reaction NiH(tmeda)Cl* → Ni(tmeda)Cl* + H* on Ni(111), tmeda: tetramethylethylenediamine
functional: optB88-vdW//rev-vdW-DF2
remark: this method puts whole depositions too far uphill
reaction energy (each species adsorbed separately): -0.02 eV

surface reaction (CH3)2NNH2* → CH3N(CH2)NH2* + H* over Rh(111) in the presence of 1.9 adsorbed acac groups per nm², 1.57 nm² cell, acac: acetylacetonate
functional: harmonic transition-state theory on r²SCAN+rVV10//rev-vdW-DF2
remark: the same calculation in rev-vdW-DF2 missed its lab check on clean surfaces' barriers; the barrier may be too high, as the path starts above the reactants' lowest state; the slab's lower magnetic state isn't used; may be too fast, as any rise to the separated fragments isn't counted
log10 of the forward rate constant in s⁻¹ (200 °C): 6.0
log10 of the forward rate constant in s⁻¹ (300 °C): 7.3
log10 of the forward rate constant in s⁻¹ (400 °C): 8.2

Zn at the (21-31) twin boundary in hcp Ru, one solute atom per 0.93 nm²
functional: DFT (PBEsol)
remark: only its sign in r2SCAN was checked against measurements
Rice-Wang change in the work of separation per solute atom (negative if embrittling) (solute at its most stable site on either fracture surface): -1.42 eV

H loss from cyclic C(CHC)CHCHCHCH* to cyclic C(CHC)CCHCHCH* and adsorbed H on Al-terminated Ni2Al3(10-11)
functional: rev-vdW-DF2
remark: this method missed its lab check
activation barrier from the adsorbed reactant: 1.41 eV

ZrI4 → Al(CH3)3 → H2 thermal ALD cycle for ZrAl3 on Al-terminated D0₂₃-ZrAl3(110), doses: 10 Pa for 2 s then 100 Pa for 10 s then 100 Pa for 10 s, with 5 s purges
functional: a mean-field microkinetic model on RPBE//rev-vdW-DF2 (worse than guessing on published processes)
remark: this model missed its lab check; saturation is unsure, as dense layers rebuild the surface; no growth of ZrAl3; that may be false, as this functional puts deposition too far uphill
net Al growth per cycle (100 °C): 0.00 atoms/nm²
net Zr growth per cycle (100 °C): 0.00 atoms/nm²

Si–N bond cleavage in the silicon nitride cluster model Si(NH2)2(OH)-N(SiH3)2 by HF with HCl in aqueous solution, 3 further explicit waters, etchant at 1 mol/L, its parts already together, associative path
functional: LC-ωPBE-D3(BJ)/SMD//B3LYP-D4
remark: this method missed its lab check; probably overstates the barrier, as another protonated group would leave first; ωB97M-V's Si-N barriers are far below those from measured etch rates
Gibbs energy barrier at 25 °C (largest rise from the reactants or any minimum reached first): 54.5 kJ/mol
log10 of the Eyring rate per bond in s⁻¹ (25 °C, 1 mol/L of preassociated etchant): 3.2

reaction Ti(N(CH3)2)3(Cp)* → Ti(N(CH3)2)3* + (Cp)* on Si/Ti-terminated C54-TiSi2(131) (axes a < b < c)
functional: rev-vdW-DF2
remark: this method missed its lab check; an adsorbate's ring lies on the surface, and has nearly left its metal
activation barrier from the adsorbed reactant: 0.12 eV

AlRu (Pm-3m), Hf_Al, rich limits set by the pure elements or spontaneous vacancies, ignoring other compounds
functional: RPBE on r²SCAN geometries
remark: not checked against measurements
solution energy (Ru-rich, Hf from bulk Hf): -1.51 eV
solution energy (Al-rich, Hf from bulk Hf): -0.24 eV

Sn_1 on clean InAs(110)
functional: transition-state theory on HSE06//r²SCAN+rVV10 with r²SCAN+rVV10's prefactor
remark: the same calculation in r2SCAN+rVV10 missed its lab check on barriers; the adatom is metastable, as it's lower once it enters or rearranges the surface
rate per path of hopping in the easiest direction (25 °C): 710000 s⁻¹
rate per path of hopping in the easiest direction (100 °C): 1.4e+07 s⁻¹
rate per path of hopping in the easiest direction (250 °C): 4e+08 s⁻¹
rate per path of hopping in the easiest direction (400 °C): 2.6e+09 s⁻¹

gaseous BaBr, name: barium monobromide
functional: binary-encounter-Bethe (BEB) theory on G0W0 levels//ωB97X-D3(BJ)
remark: not checked against measurements; too low, as an outer core shell is left out
total electron-impact ionization cross section at 8 eV: 2.61 Å²
total electron-impact ionization cross section at 10 eV: 3.85 Å²
total electron-impact ionization cross section at 12 eV: 5.70 Å²
total electron-impact ionization cross section at 15 eV: 7.80 Å²
total electron-impact ionization cross section at 20 eV: 9.83 Å²
total electron-impact ionization cross section at 30 eV: 11.4 Å²

rhombohedral Bi2Te3 (R-3m), P_Bi
functional: DD-RSH-CAM
distance from the P atom to its nearest neighbour, Te (charge 0): 2.57 Å
displacement of the P atom from the lattice site (charge 0): 0.29 Å

Si3H8 adsorbed on the Si-terminated NbSi2(10-12) surface pre-covered by 6.5 Br nm⁻², 1.53 nm² cell
functional: rev-vdW-DF2
remark: a rough estimate, and no saddle
energy to press the molecule through the layer, relative to the gas: 0.70 eV

In-Ga-Zn oxide (amorphous, 2:1:1 metal atomic ratio), Ga atom (neighbours O at 1.81, 1.85, 1.87 and 1.91 Å; nearest metal In at 3.02 Å), defect-free, quenched sample 8
functional: DFT (r2SCAN)
remark: not checked against measurements; a learned potential made the glass
initial-state Ga 1s binding-energy shift (relative to its element's mean in the defect-free film): 0.12 eV

amorphous In-Ga oxide (In:Ga = 1:5), O atom (bonded to 3 Ga; 2.83 Å from the defect) at interstitial H (charge -1; as H on metal; nearest metals Ga at 1.5 Å, In at 2.3 Å, Ga at 2.3 Å, Ga at 3.5 Å and Ga at 3.5 Å)
functional: HSE06 on r²SCAN geometries
remark: such values missed their lab check; a learned potential made the glass; usually not the lowest form at this charge; includes a lasting rearrangement of the glass
quadrupole coupling C_Q of ¹⁷O: 5.32 MHz

rutile O2Sn, Cr_Sn, in its lowest form at each charge
functional: DFT (r2SCAN)
remark: the spin is unsure; the supercell may bias an open shell's anisotropy; not checked against measurements
lowest principal value of the elastic dipole (positive if it expands the crystal) (charge +1, Fermi level at the valence band top): -14.1 eV
middle principal value of the elastic dipole (positive if it expands the crystal) (charge +1, Fermi level at the valence band top): -13.5 eV
highest principal value of the elastic dipole (positive if it expands the crystal) (charge +1, Fermi level at the valence band top): -9.5 eV

the aqueous cleavage of the Si-O bond of SiF3-OSi(OH)3 (a cluster model of SiO2) by H3PO4, 6 further explicit waters, etchant at 1 mol/L, an alternative to the lowest path found, associative path
functional: ωB97M-V/SMD//B3LYP-D4
remark: this method missed its lab check
Gibbs energy barrier at 25 °C (largest rise from the reactants or any minimum reached first): 44.1 kJ/mol